DFT results

WMn2Al (P4/mmm) was studied in PBEsol+SOC, where its mean density of states in a window of roughly ±0.2 eV centred on E_F equals 1.004 states/eV per atom, its largest atomic spin magnetic moment equals 0.418 μ_B and its largest orbital moment magnitude on any atom equals 0.029 μ_B.

MoCo2Ti (I4/mmm) was studied in PBEsol, where its mean density of states in a window of roughly ±0.2 eV centred on E_F equals 1.121 states/eV per atom and its average Fermi velocity equals 3.308 10⁵ m/s.

Within v2-sregTM, Ba3SrNi2P2O12 (P-4m2) is found to have a net magnetic moment μ of 0.30 μB per atom.

Within PET-OMat-S (machine-learned potential), Ti4TaGe5 (P4/mmm) is found to have a c11 of 163.8 GPa, a c12 of 92.27 GPa, a c13 of 103.3 GPa, a c33 of 180.3 GPa and a c44 of 16.22 GPa.